cubic platinum digermanide (PtGe₂) (space group Fm-3m) was studied in PBEsol, where its bulk modulus equals 131 GPa.

tetragonal MgTi₂Sn intermetallic (space group P4/mmm) was studied in HISS, where its bulk modulus equals 100 GPa.

orthorhombic mercury zinc sulfide HgZn₂S₃ (space group Pmm2) was studied in Stillinger-Weber (force field), where its bulk modulus equals 79 GPa.

tetragonal Co₄ZnGa₃ intermetallic (space group P4/mmm) was studied in PBEsol, where its bulk modulus equals 197 GPa.

orthorhombic ordered Ba₀.₅Sr₀.₅PbO₂ (space group Cmmm) was studied in HSE06, where its bulk modulus equals 91 GPa.

Within PBEsol, BaAl2Sn2 (space group I4/mmm) is found to have a bulk modulus of 44 GPa.

Within PBEsol, In2GaAl3N6 (space group Pm) is found to have a bulk modulus of 174 GPa.

Within PBEsol, orthorhombic ordered Ba₂.₅Sr₁.₅CaZn (space group Imm2) is found to have a bulk modulus of 14 GPa.